DFT results

RPA@r²SCAN gives Zr2Pd2LiAg [Amm2] (remark: doubtful: the cell and its end members may not have kept one structure) an energy of mixing from ZrPdAg and ZrPdLi in the I4mm structure of -14.10 meV/atom.